* GeSi5 (space group C2), neutral antisite Si on the Ge sublattice (SiGe), 48-atom cell: PBEsol computed widest gap near the Fermi level 0.378 eV, computed gap between filled and empty levels 0.378 eV
* GeGa4Se7 (space group Pc): LDA computed widest gap near the Fermi level 1.454 eV, computed gap between filled and empty levels 1.454 eV
* ilmenite-type ZnSiO3 (space group R-3): r2SCAN0 computed widest gap near the Fermi level 7.204 eV, computed gap between filled and empty levels 7.204 eV
* Mg3Pb3S4Se2 (space group C2), neutral Mg vacancy (next to 2 S and 2 Se), 36-atom cell: HSE06 computed widest gap near the Fermi level 1.462 eV, computed gap between filled and empty levels 0.195 eV